Calculated properties

Calculations on the complex formed by a Si-for-Zr substitution and a N-for-O substitution in monoclinic zirconium oxide (net charge 0, electron spin 1/2, host O site with 4 bonds to Zr averaging 2.21 Å, symmetry close to C1) with DD-PBE0 on HSE06 geometries (remark: this charge is never the stable one) yield a spin population summed over all N atoms of 0.78 electrons, a spin population summed over all O atoms of 0.21 electrons, a spin population summed over all Si atoms of 0.00 electrons and a spin population summed over all Zr atoms of 0.01 electrons.